Computed values

Task: estimate the SevenNet-0 (machine-learned potential) result for Ta$_2$W$_4$CN$_5$ (P3m1).
Answer: Voigt–Reuss–Hill shear modulus 97.44 GPa, E$_{Hill}$ 267.1 GPa, C11 471.7 GPa, C12 269.1 GPa, C13 216.9 GPa and C33 801.1 GPa

Q: What does SevenNet-l3i5 (machine-learned potential) give for RhPdZnGa (P4mm)?
A: The Voigt–Reuss–Hill shear modulus is 18.33 GPa, the E$_{Hill}$ is 52.91 GPa, the C11 is 172.6 GPa, the C12 is 166.0 GPa, the C13 is 150.4 GPa and the C33 is 153.2 GPa.

Task: estimate the MACE-MPA-0 (machine-learned potential) result for Rh$_4$Pd$_3$PtO$_8$ (R$\bar{3}$m).
Answer: Voigt–Reuss–Hill shear modulus 40.08 GPa, E$_{Hill}$ 109.0 GPa, C11 160.0 GPa, C12 93.63 GPa, C13 100.3 GPa and C33 304.9 GPa

Task: estimate the SevenNet-l3i5 (machine-learned potential) result for VTiSi$_4$ (F222).
Answer: Voigt–Reuss–Hill shear modulus 67.07 GPa, E$_{Hill}$ 174.7 GPa, ν$_H$ 0.302, speed of sound (longitudinal, polycrystalline) 7.338 km/s, transverse sound velocity v$_t$ of the polycrystalline aggregate 3.905 km/s and elastic Debye temperature θ$_D$ 548.5 K

Task: estimate the DFT-PBEsol result for GaAl$_3$As$_2$PBi (Cm).
Answer: Voigt–Reuss–Hill shear modulus 35.14 GPa, E$_{Hill}$ 89.33 GPa, max. Γ phonon freq. (computed cell) 378.0 1/cm, energy of mixing ΔE$_{mix}$ (reference states: GaAl$_3$P$_3$Bi and GaAl$_3$As$_3$Bi, both in space group R3m) 2.363 meV/atom, ν$_H$ 0.271 and speed of sound (longitudinal, polycrystalline) 4.907 km/s

Task: estimate the PET-MAD-S 1.6 (machine-learned potential) result for La$_3$Y$_5$ScGa$_6$ (F222).
Answer: Voigt–Reuss–Hill shear modulus 16.62 GPa, E$_{Hill}$ 45.19 GPa, max. Γ phonon freq. (computed cell) 229.5 1/cm, energy of mixing ΔE$_{mix}$ (reference states: LaSc$_2$Ga$_2$ and LaY$_2$Ga$_2$, both in space group I4/mmm) 4.472 meV/atom, ν$_H$ 0.360 and speed of sound (longitudinal, polycrystalline) 3.726 km/s

Q: What does PET-MAD-S 1.6 (machine-learned potential) give for ordered La$_4$PtSeTe$_{0.5}$S$_{1.5}$ (C2/m)?
A: The Voigt–Reuss–Hill shear modulus is 32.67 GPa, the E$_{Hill}$ is 84.72 GPa, the max. Γ phonon freq. (computed cell) is 246.6 1/cm, the energy of mixing ΔE$_{mix}$ (reference states: La$_4$PtSeS$_2$ and La$_4$PtSeTe$_2$, both in space group Imma) is 20.16 meV/atom, the ν$_H$ is 0.296 and the speed of sound (longitudinal, polycrystalline) is 4.019 km/s.

Task: estimate the SevenNet-0 (machine-learned potential) result for MnCo$_5$Ni$_4$ (Pmmm).
Answer: Voigt–Reuss–Hill shear modulus 56.86 GPa, E$_{Hill}$ 147.6 GPa, max. Γ phonon freq. (computed cell) 272.5 1/cm, ν$_H$ 0.298, speed of sound (longitudinal, polycrystalline) 4.679 km/s and transverse sound velocity v$_t$ of the polycrystalline aggregate 2.509 km/s

Task: estimate the PET-OMAD-S (machine-learned potential) result for ordered CdGeAs$_{0.75}$P$_{1.25}$ (Cm).
Answer: Voigt–Reuss–Hill shear modulus 18.08 GPa, E$_{Hill}$ 49.25 GPa, max. Γ phonon freq. (computed cell) 373.6 1/cm, energy of mixing ΔE$_{mix}$ (reference states: CdGeP$_2$ and CdGeAs$_2$, both in space group Cm) -8.392 meV/atom, ν$_H$ 0.362 and speed of sound (longitudinal, polycrystalline) 4.140 km/s

Task: estimate the MACE-MPA-0 (machine-learned potential) result for La3Bi2S (P-3m1).
Answer: Voigt–Reuss–Hill shear modulus 27.43 GPa, E$_{Hill}$ 69.69 GPa, C11 82.14 GPa, C12 30.67 GPa, C13 38.33 GPa and C33 76.57 GPa

Task: estimate the DFT-PBEsol result for ordered CsRbTe$_{0.75}$Se$_{0.25}$ (I4mm).
Answer: Voigt–Reuss–Hill shear modulus 5.20 GPa, E$_{Hill}$ 13.72 GPa, max. Γ phonon freq. (computed cell) 89.10 1/cm, energy of mixing ΔE$_{mix}$ (reference states: CsRbTe and CsRbSe, both in space group P4/nmm) 4.108 meV/atom, ν$_H$ 0.320 and speed of sound (longitudinal, polycrystalline) 2.323 km/s

Q: What does MACE-MPA-0 (machine-learned potential) give for Co$_8$Al$_3$B (P422)?
A: The Voigt–Reuss–Hill shear modulus is 37.16 GPa, the E$_{Hill}$ is 103.7 GPa, the max. Γ phonon freq. (computed cell) is 559.9 1/cm, the energy of mixing ΔE$_{mix}$ (reference states: Co$_2$B and Co$_2$Al, both in space group I4/mcm) is 40.47 meV/atom, the ν$_H$ is 0.395 and the speed of sound (longitudinal, polycrystalline) is 5.591 km/s.